DFT results

When a Ta atom occupying a W lattice site (site 1 of 2) in Mn3O6W (space group R-3, No. 148) (1 in 4) is calculated with AK13 (remark: not the ground state), the reflectance at 589 nm is 19.58 %, the refractive index at 589 nm is 2.109, the extinction coefficient at 589 nm is 0.907, the refractive index at 193 nm is 2.146 and the extinction coefficient at 193 nm is 0.911.

When a neutral Hf-site vacancy (16-fold site) in C2Hf4Si (space group P21/m, No. 11) (28-atom cell, from the pure elements) is calculated with r2SCAN+SOC (remark: doubtful: it includes the strain energy of another functional's geometry), the formation energy is 4.23 eV.